formula & symmetry & functional & energy of formation [eV per atom] \\
\hline
ordered BeSn$_{0.5}$Si$_{0.5}$Sb$_{2}$ & I-4, no. 82 & DFT-r2SCAN & 0.02 \\